DFT results

| crystal | space group | case | method | remark | result | measured |
|---|---|---|---|---|---|---|
| Ga3BP4 | R3m | - | GGA-PBEsol | - | computed band gap 0.73 eV | - |
| delafossite CuN2Ta | - | - | LAK | - | computed lowest direct band-gap energy E_dir 1.152 eV | - |
| BCo | Pnma, #62 | +2% uniaxial strain along [100], other dimensions held | PET-OMAD-S (machine-learned potential) | - | E(ε) − E(0) 4.105 meV atom⁻¹; uniaxial normal stress (compression negative) 8.587 GPa | - |
| ordered SnS0.5Se0.25Te0.25 | Pm, #6 | - | SevenNet-l3i5 (machine-learned potential) | doubtful: it includes the strain energy of another functional's geometry | E_form -0.37 eV per atom | - |
| Na3Tl3CoO4 | P63mc | - | PBE+U | - | cell volume per atom 17.6 Å^3/atom | - |
| MoNbS8Ti2 | C2/m, #12 | -1% biaxial strain in the (100) plane | GGA-PBEsol | - | a 11.46 Å; lattice parameter b 6.805 Å; unit cell dimension c 6.562 Å; volumetric mass density 4.198 g/cm^3; mean nearest-neighbor separation 2.407 Å; minimum first-shell distance around Nb 2.437 Å | - |
| N3Nb2V | P-3m1, #164 | at 3 GPa | GGA-PBEsol | - | cell volume per atom 9.7 Å^3/atom | - |
| Sc2Se2Te | - | two-dimensional crystal, +3.6% biaxial strain in its plane | r²SCAN | - | EA 4.48 eV | - |
| SeSn | Pm-3m, #221 | - | GGA-PBEsol | - | volumetric mass density 7.029 g/cm^3; mean nearest-neighbor separation 3.119 Å; a 3.601 Å; shortest distance between tin and a neighbouring atom 3.119 Å | SeSn (orthorhombic, Pnma): density 6.19 g/cm³ |
| ordered CdSe0.25S0.75 | P4/mmm, #123 | - | LDA (VWN) | doubtful | mean density of states in a window of roughly ±0.2 eV centred on E_F 0.111 states/eV per atom | - |
| CLi4S6Si | C2, #5 | - | GGA-PBE | - | computed lowest direct band-gap energy E_dir 1.571 eV | - |
| Cd3Mg3S5Te | P3m1, #156 | +4.5% shear strain between [0001] and [1-100] | PBE0@PBE | - | computed lowest direct band-gap energy E_dir 1.666 eV | - |
| LaPd2Sb2 | P4/nmm, #129 | +1% biaxial strain in the (100) plane | r²SCAN | - | unit cell dimension c 10.52 Å; volumetric mass density 8.553 g/cm^3; mean nearest-neighbor separation 2.801 Å; minimum first-shell distance around Sb 2.616 Å; distance from Sb to its farthest first-shell neighbor 2.706 Å; out-of-plane strain ε_⊥ for the (100) orientation -1.365 % | unstrained LaPd2Sb2 (CaBe2Ge2 type, P4/nmm): a = 4.568, c = 10.266 Å (polycrystal, x-ray diffraction) |
| ordered ReS1.5Se0.5 | - | two-dimensional crystal | LDA+SOC | doubtful | WF 4.56 eV | - |
| CdMgTe3Zn | P3m1, #156 | +0.5% biaxial strain in the (0001) plane | GGA-PBE | doubtful | mean high-frequency relative permittivity 7.694; directionally averaged long-wavelength refractive index 2.774 | - |
| CdI2-type PdTe2 | - | at 3 GPa | rVV10 | - | computed band gap 0.00 eV | PdTe2 (C6, P-3m1) at ambient pressure: band gap 0 eV (a metal, no gap) |
| Ge5HfN8 | I-4, #82 | - | revTPSS | - | computed band gap 1.16 eV | - |
| ordered CdS0.5Se0.5 | P-4m2, #115 | -2% uniaxial strain along [100] | GGA-PBE | - | cell volume per atom 27.7 Å^3/atom | - |
| SiSn | P63/mmc | - | r2SCAN+D3(BJ)-ATM | - | cell volume per atom 22.2 Å^3/atom | - |
| CoFe6Pt | P4/mmm, #123 | - | GGA-PBE | - | net magnetization 2.28 Bohr magnetons per atom | - |
| ordered CaZr0.5Ti0.5O3 | P4/mmm, #123 | - | MACE-MPA-0 (machine-learned potential) | - | lowest Γ-point phonon frequency excluding acoustic modes (imaginary reported as negative) -201.0 cm⁻¹ | - |
| ordered Nb0.5Ta0.5Mo | P4/mmm, #123 | - | PET-OMAD-S (machine-learned potential) | - | bulk elastic modulus 208 GPa | - |
| YGaAl6N8 | Pm | - | HSE06@PBE | - | computed band gap 4.06 eV | - |
| Pd3Rh3SbBi5 | Cm | -1.2% uniaxial strain along [010] | GGA-PBE | - | cell volume per atom 22.1 Å^3/atom | - |